{"compound": "amorphous Fe64B27Si9 alloy", "method": "r2SCAN", "remark": "a learned potential made the glass", "density [g/cm³]": 6.849, "mean coordination": 11.8, "mean bond length [Å]": 2.418, "formation energy [eV/atom]": -0.0480}
{"compound": "amorphous 50.5Al2O3-33Y2O3-16.5SiO2 (mol%)", "method": "a learned potential", "density [g/cm³]": 3.806, "number density [atoms/nm³]": 78.73, "mean coordination of the cations": 5.119}
{"compound": "a-GeO2", "method": "r²SCAN+rVV10", "remark": "a learned potential made the glass", "density [g/cm³]": 3.565, "Young's modulus [GPa]": 42.3, "mean coordination of the cations": 4.06, "mean bond length [Å]": 1.752, "formation energy [eV/atom]": -1.71}
{"compound": "a-Hf0.75Si0.25O1.556N0.296", "method": "r²SCAN+rVV10", "remark": "a learned potential made the glass", "density [g/cm³]": 7.896, "Young's modulus [GPa]": 128, "mean coordination of the cations": 5.69, "mean bond length [Å]": 2.041, "formation energy [eV/atom]": -3.17}
{"compound": "amorphous 45.3HfO2-17.6Al2O3-28.9ZrO2-8.2Sc2O3 (mol%)", "method": "r²SCAN+rVV10", "remark": "a learned potential made the glass", "density [g/cm³]": 6.484, "Young's modulus [GPa]": 152, "mean coordination of the cations": 5.94, "mean bond length [Å]": 2.056, "formation energy [eV/atom]": -3.59}
{"compound": "amorphous 42.9B2O3-42.9SiO2-14.3ZrO2 (mol%)", "method": "r2SCAN", "remark": "a learned potential made the glass", "static dielectric constant": 4.53}
{"compound": "a-Ge50As18Se16Te16", "method": "r²SCAN+rVV10", "remark": "a learned potential made the glass", "density [g/cm³]": 5.113, "Young's modulus [GPa]": 38.3, "mean coordination": 3.19, "mean bond length [Å]": 2.531, "formation energy [eV/atom]": 0.0375}
{"compound": "amorphous Zn57In30W13 oxide", "method": "r²SCAN+rVV10", "remark": "a learned potential made the glass", "density [g/cm³]": 6.324, "Young's modulus [GPa]": 80.6, "mean coordination of the cations": 4.78, "mean bond length [Å]": 2.028, "formation energy [eV/atom]": -1.77}